Calculated properties

compound, case, method, remark, result
graphite(0001), "one impact of a neutral 14 eV Ar atom, incident at 60° from the normal, on a line that passes 1.38 Å from C at the top and 1.31 Å from C at the top, slab at 0 K, at the moment of the greatest force on the projectile", r2SCAN molecular dynamics, "one trajectory, not a mean", F_net on the projectile 7.3 eV/Å; distance r from the incident particle to the nearest C atom 2.19 Å; height of the topmost host atom minus that of the projectile -1.95 Å; projectile kinetic energy 10.39 eV
clean W(100), "one impact of a neutral 25 eV He atom, incident along the normal, on a line that passes 0.35 Å from W 1.5 Å below the top and 1.87 Å from W 3.1 Å below the top, slab at 0 K, at the moment of the greatest force on the projectile", r2SCAN molecular dynamics, "one trajectory, not a mean", F_net on the projectile 89.9 eV/Å; distance r from the incident particle to the nearest W atom 1.03 Å; height of the topmost host atom minus that of the projectile 0.58 Å; projectile kinetic energy 3.19 eV